sulvanite Cu₃NbSe₄ (P4̄3m), temperature: 600, bands: hse06, carriers: holes, doping: 19; perturbation theory (r2SCAN); high-frequency dielectric constant ε∞ used in the AMSET calculation 7.2